Computed values

* BaLaNS [Pca21]: AM05 (remark: doubtful: it includes the strain energy of another functional's geometry) E<sub>form</sub> -1.7 eV per atom
* Zn<sub>3</sub>Hg<sub>3</sub>Se<sub>4</sub>Te<sub>2</sub> [Cm]: vdW-DF-C09 (remark: doubtful: it includes the strain energy of another functional's geometry) E<sub>form</sub> -0.3 eV per atom
* BeNa<sub>2</sub>GeP<sub>2</sub> [P3m1]: DFT-PBEsol E<sub>form</sub> -0.4 eV per atom
* C<sub>34</sub>H<sub>24</sub>Te<sub>2</sub> [C2/c]: r²SCAN+D3(BJ) E<sub>form</sub> 0.0 eV per atom
* CoPtPdTe<sub>6</sub> [P312]: RPA@r²SCAN (remark: doubtful: it includes the strain energy of another functional's geometry) E<sub>form</sub> -0.3 eV per atom
* Cu2Se3 [Cmcm]: DFT (LDA) (remark: doubtful: it includes the strain energy of another functional's geometry) E<sub>form</sub> 0.1 eV per atom
* Nb<sub>2</sub>VCr<sub>2</sub>N<sub>5</sub> [P-1], P-1 order: MACE-MPA-0 (machine-learned potential) E<sub>form</sub> -0.8 eV per atom
* MnGe<sub>2</sub>O<sub>5</sub> [P-1]: DFT-r2SCAN (remark: not the ground state) E<sub>form</sub> -1.9 eV per atom